Computed values

triclinic TlTi8Nb8Sb7O48 (space group #1), (0 1 1) surface plane
functional: r2SCAN
surface formation energy: 0.90 J m⁻²

Na2SrAl4Si4O16 (space group Iba2)
functional: r2SCAN
total magnetic moment per atom: 0.00 Bohr magnetons per atom

tetragonal CaZn2Al2 (space group #139)
functional: r2SCAN+rVV10
total magnetic moment per atom: 0.00 Bohr magnetons per atom

trigonal ScZn2Ge2 (space group #164), elements: metals
functional: r2SCAN
energy cost of the most favourable interchange of two atoms of different species: 0.79 eV